Calculated properties

Calculations on the (113) surface plane of tetragonal WNi₆Al (space group P4/mmm) (NM calculation) with r²SCAN yield a surface energy per unit area of 2.4 J m⁻².
With r²SCAN, we obtain for the (010) surface plane of orthorhombic TiW₂ (space group Fmmm) a surface energy per unit area of 3.0 J m⁻².
With r²SCAN, we obtain for the (001) surface plane of tetragonal Sr₈Bi₄H₂O (space group I4/mmm) a surface energy per unit area of 0.4 J m⁻².
Calculations on the (111) surface plane of cubic CsY(SeO₃)₂ (space group Pa-3) with r²SCAN yield a surface energy per unit area of 0.6 J m⁻².
With r²SCAN, we obtain for the (101) surface of AgMg2GaSe4 (space group I-42m) a surface energy per unit area of 0.5 J m⁻².
With r²SCAN, we obtain for the (21-31) surface plane of rhombohedral Ag₃Al (space group R3) a surface energy per unit area of 1.2 J m⁻².
Calculations on the (001) surface plane of orthorhombic WPd₂ (space group Immm) with GGA-PBEsol yield a surface energy per unit area of 2.5 J m⁻².
With r²SCAN, we obtain for the (102) surface plane of chalcopyrite MgSnP₂ a surface energy per unit area of 0.8 J m⁻².
With r²SCAN, we obtain for the (010) surface of Ti3Ta2B6 (space group Cmmm) a surface energy per unit area of 3.2 J m⁻².
Calculations on the (001) surface of Nb3GaN (space group Cmcm) with r²SCAN yield a surface energy per unit area of 2.4 J m⁻².
With r²SCAN, we obtain for the (110) surface plane of cubic CoMnTe (space group F-43m) a surface energy per unit area of 1.1 J m⁻².
With r²SCAN, we obtain for the (110) surface plane of monoclinic Pr₂Rh₂Cu (space group C2/c) a surface energy per unit area of 1.2 J m⁻².
Calculations on the (011) surface plane of monoclinic Ba₂GeTe₂Se₂ (space group P2₁/m) with r²SCAN+rVV10 yield a surface energy per unit area of 0.3 J m⁻².
With r²SCAN, we obtain for the (104) surface of SrPd2Ga2 (space group P4/nmm) a surface energy per unit area of 1.0 J m⁻².
With r²SCAN, we obtain for the (0001) surface of FeCo (space group R-3m) a surface energy per unit area of 2.5 J m⁻².
Calculations on the (170) surface plane of orthorhombic SrIrIn₂ (space group Cmcm) with r²SCAN+rVV10 yield a surface energy per unit area of 1.0 J m⁻².